## NbCa2N3 (C2/c)
r2SCAN meta-GGA results
calculated E_g (direct): 1.87 eV

## MgMnVP2O8F2 (P-1), at 300 K
r²SCAN+U results
3rd-order/2nd-order force ratio in percent for thermal displacements with classical statistics: 14
percent of heat-carrying phonon scattering due to four-phonon processes: 14
Wigner coherence term as a percentage of total κ_L: 9